H-covered AlN(0001)-2×2 with N adatoms, neutral In atom on Al's site, cell area 1.00 nm² | RPBE//r2SCAN+rVV10 (remark: r2SCAN+rVV10 missed its lab check) | segregation energy from the fifth atomic layer to the top atomic layer (a covered site) (negative if favourable) -0.73 eV | segregation energy from the fifth atomic layer to the top atomic layer (a site that bears an adatom) (negative if favourable) -1.05 eV | segregation energy from the fifth atomic layer to the third atomic layer (negative if favourable) -1.08 eV